Calculated properties

Formula	Symmetry	Case	Method	Remark	Result
ordered W0.75Mo0.25O3	P4	+1% equibiaxial strain in (001)	PET-OMAD-S (machine-learned potential)	-	ΔE vs. the undeformed cell 1.116 meV per atom; mean in-plane normal stress in the tension-positive convention 1.319 GPa
beta-gallium(II) sulfide	-	+4.5% equibiaxial strain in (0001)	LDA	-	ΔE vs. the undeformed cell 35.27 meV per atom; mean in-plane normal stress in the tension-positive convention 5.627 GPa
OsGe	P2_13	ε_biax = +1.6% in the (111) plane, all other strains zero	PBE	-	ΔE vs. the undeformed cell 10.40 meV per atom; mean in-plane normal stress in the tension-positive convention 6.585 GPa
4H-silicon carbide	P6_3mc	-1.6% equibiaxial strain in (11-20)	EDIP (force field)	-	ΔE vs. the undeformed cell 8.172 meV per atom; mean in-plane normal stress in the tension-positive convention -7.966 GPa
monoclinic Nb6C5	-	[100] axis strained by +2.4%, remaining dimensions unchanged	PET-OMat-S (machine-learned potential)	-	ΔE vs. the undeformed cell 8.678 meV per atom; σ_uniaxial (tensile > 0) 9.177 GPa
ordered Hg0.5Cd0.5CO3	R-3	+4.5% equibiaxial strain in (0001)	PET-OMat-S+D3(BJ) (machine-learned potential)	-	ΔE vs. the undeformed cell 21.17 meV per atom; mean in-plane normal stress in the tension-positive convention 6.344 GPa
HfWO4	P4/mmm	+2% equibiaxial strain in (110)	PET-MAD-S 1.6 (machine-learned potential)	-	ΔE vs. the undeformed cell 15.93 meV per atom; mean in-plane normal stress in the tension-positive convention 12.13 GPa
NaCl-type barium telluride	-	[001] axis strained by +3.6%, remaining dimensions unchanged	LDA	-	ΔE vs. the undeformed cell 11.68 meV per atom; σ_uniaxial (tensile > 0) 2.511 GPa
Ruddlesden-Popper Sr2TiO4	I4/mmm	-1% uniaxial strain along [100]	r²SCAN	-	ΔE vs. the undeformed cell 1.099 meV per atom; σ_uniaxial (tensile > 0) -2.389 GPa
cubic perovskite SrNbO3	Pm-3m	+2.4% equibiaxial strain in (001)	PBEsol	doubtful	ΔE vs. the undeformed cell 16.93 meV per atom
ordered Ba0.5Sr0.5ZrO3	Pmm2	[100] axis strained by -3%, remaining dimensions unchanged	rigid-ion Morse (force field)	doubtful	ΔE vs. the undeformed cell 18.06 meV per atom; σ_uniaxial (tensile > 0) -14.13 GPa
RuIrO4	P-42_1m	+3% equibiaxial strain in (110)	MACE-MPA-0 (machine-learned potential)	-	ΔE vs. the undeformed cell 30.96 meV per atom; mean in-plane normal stress in the tension-positive convention 14.61 GPa
ScInN2	C2/m	+3% biaxial strain in the (001) plane	MACE-MPA-0 (machine-learned potential)	-	ΔE vs. the undeformed cell 19.93 meV per atom; mean in-plane normal stress in the tension-positive convention 8.193 GPa
PbTiO3 (lead titanate)	R3m	uniaxial [0001] strain of -1%	PBE	-	ΔE vs. the undeformed cell 0.673 meV per atom; σ_uniaxial (tensile > 0) -1.620 GPa
ordered SrHf0.5Ti0.5O3	I4/m	-0.5% equibiaxial strain in (001)	SevenNet-l3i5+D3(BJ) (machine-learned potential)	-	ΔE vs. the undeformed cell 0.608 meV per atom; mean in-plane normal stress in the tension-positive convention -1.506 GPa
Sb2Se3 (antimony selenide)	Pnma	-0.75% equibiaxial strain in (100)	PBE+D3(BJ)	-	ΔE vs. the undeformed cell 0.823 meV per atom; mean in-plane normal stress in the tension-positive convention -0.639 GPa
Fe2CoNi3B6	Amm2	-1.5% biaxial strain in the (010) plane	SevenNet-l3i5 (machine-learned potential)	-	ΔE vs. the undeformed cell 4.060 meV per atom; mean in-plane normal stress in the tension-positive convention -5.533 GPa
Zn6S3SeTe2	P3m1	+1.6% biaxial strain in the (0001) plane	Stillinger-Weber (force field)	-	ΔE vs. the undeformed cell 7.037 meV per atom; mean in-plane normal stress in the tension-positive convention 2.903 GPa
ordered Hf0.5Zr0.5C	R-3m	-1.2% equibiaxial strain in (0001)	SevenNet-0 (machine-learned potential)	-	ΔE vs. the undeformed cell 5.231 meV per atom; mean in-plane normal stress in the tension-positive convention -5.492 GPa
willemite-II silicon nitride	-	shear strain of +1.12% between the [001] and [110] directions	GFN1-xTB (tight binding)	-	ΔE vs. the undeformed cell 0.534 meV per atom; shear stress 1.463 GPa
ordered Sc0.25Al0.25Ga0.5N	R3m	-0.8% equibiaxial strain in (0001)	vdW-DF	-	ΔE vs. the undeformed cell 2.147 meV per atom; mean in-plane normal stress in the tension-positive convention -4.242 GPa
ordered Hf0.5Zr0.5O2	P-4m2	uniaxial [001] strain of +1.6%	SevenNet-l3i5 (machine-learned potential)	-	ΔE vs. the undeformed cell 2.033 meV per atom; σ_uniaxial (tensile > 0) 3.451 GPa
cubic LaAlO3	Pm-3m	+1.6% biaxial strain in the (001) plane, other dimensions held	LDA	-	ΔE vs. the undeformed cell 8.239 meV per atom; mean in-plane normal stress in the tension-positive convention 7.735 GPa
Co2Ni2GeSi3	Pm	+1% uniaxial strain along [001]	MACE-MPA-0 (machine-learned potential)	-	ΔE vs. the undeformed cell 0.513 meV per atom; σ_uniaxial (tensile > 0) 1.334 GPa